First-principles data

| compound | symmetry | functional | alloy formation enthalpy from the F$\bar{4}$3m parent compounds BeTe and BeO [meV per atom] |
|---|---|---|---|
| Be4 O1 Te3 | P$\bar{4}$3m, No. 215 | RPA@r2SCAN | 428.3 |